| Crystal | Symmetry | Theory | Result |
|---|---|---|---|
| CuMo₃Ti₄ | Pmmm, #47 | r²SCAN | unscreened plasma energy of the conduction electrons 5.00 eV; minimum unscreened ħω_p over polarizations 3.65 eV; lowest plasmon excitation energy 11.74 eV; plasmonic quality factor −ε1/ε2 at 633 nm 0.13; αs (opaque sample) 34 %; daylight transmittance of a 10 nm film 18 % |
| BiAu₂As | R3̄m, #166 | r²SCAN | unscreened plasma energy of the conduction electrons 7.45 eV; minimum unscreened ħω_p over polarizations 6.42 eV; lowest plasmon excitation energy 9.91 eV; plasmonic quality factor −ε1/ε2 at 633 nm 0.94; αs (opaque sample) 20 %; daylight transmittance of a 10 nm film 15 % |
| Ga₈Pt₃Pd₂ | Cmmm, #65 | r²SCAN | unscreened plasma energy of the conduction electrons 5.20 eV; minimum unscreened ħω_p over polarizations 4.99 eV; lowest plasmon excitation energy 14.51 eV; plasmonic quality factor −ε1/ε2 at 633 nm 0.54; αs (opaque sample) 34 %; daylight transmittance of a 10 nm film 29 % |
| Pt₄PdW | Pmmm, #47 | r²SCAN | unscreened plasma energy of the conduction electrons 5.35 eV; minimum unscreened ħω_p over polarizations 3.26 eV; plasmonic quality factor −ε1/ε2 at 633 nm 0.24; αs (opaque sample) 30 %; daylight transmittance of a 10 nm film 11 %; width of the photon-energy range with hyperbolic dispersion 0.00 eV |
| SrCa | P4/mmm | r²SCAN | unscreened plasma energy of the conduction electrons 3.73 eV; minimum unscreened ħω_p over polarizations 3.65 eV; lowest plasmon excitation energy 4.10 eV; width of the transparency window above the plasmon 0.00 eV; plasmonic quality factor −ε1/ε2 at 633 nm 2.1; αs (opaque sample) 27 % |
| GaZn₂Ag | R3m, #160 | r²SCAN | unscreened plasma energy of the conduction electrons 8.65 eV; minimum unscreened ħω_p over polarizations 8.10 eV; lowest plasmon excitation energy 11.39 eV; plasmonic quality factor −ε1/ε2 at 633 nm 0.89; αs (opaque sample) 17 %; daylight transmittance of a 10 nm film 13 % |
| B2 IrY | Pm3̄m, #221 | r²SCAN | unscreened plasma energy of the conduction electrons 3.66 eV; lowest plasmon excitation energy 11.23 eV; plasmonic quality factor −ε1/ε2 at 633 nm 1.0; αs (opaque sample) 35 %; daylight transmittance of a 10 nm film 48 %; absorptive part ε2 of the interband dielectric function averaged from 800 to 2500 nm 60 |
| Hf2Pd3Au4 | C2/m | r²SCAN | unscreened plasma energy of the conduction electrons 3.56 eV; minimum unscreened ħω_p over polarizations 3.17 eV; lowest plasmon excitation energy 11.51 eV; αs (opaque sample) 48 %; daylight transmittance of a 10 nm film 23 %; width of the photon-energy range with hyperbolic dispersion 0.00 eV |
| In₅Ir | I4/mcm, #140 | r²SCAN | unscreened plasma energy of the conduction electrons 3.43 eV; minimum unscreened ħω_p over polarizations 3.14 eV; lowest plasmon excitation energy 12.65 eV; αs (opaque sample) 41 %; daylight transmittance of a 10 nm film 12 %; width of the photon-energy range with hyperbolic dispersion 0.00 eV |
| Ba3LaTa2O9 | P-3m1 | r²SCAN | unscreened plasma energy of the conduction electrons 2.61 eV; minimum unscreened ħω_p over polarizations 2.46 eV; lowest plasmon excitation energy 1.21 eV; width of the transparency window above the plasmon 0.00 eV; αs (opaque sample) 79 %; daylight transmittance of a 10 nm film 96 % |
| Ga₂Ag₄Mg | Fddd, #70 | r²SCAN | unscreened plasma energy of the conduction electrons 5.30 eV; minimum unscreened ħω_p over polarizations 4.93 eV; lowest plasmon excitation energy 9.65 eV; plasmonic quality factor −ε1/ε2 at 633 nm 0.73; αs (opaque sample) 26 %; daylight transmittance of a 10 nm film 17 % |
| LaPt2Zn | Pmmn | r²SCAN | unscreened plasma energy of the conduction electrons 4.50 eV; minimum unscreened ħω_p over polarizations 1.89 eV; lowest plasmon excitation energy 11.68 eV; plasmonic quality factor −ε1/ε2 at 633 nm 0.15; αs (opaque sample) 42 %; daylight transmittance of a 10 nm film 24 % |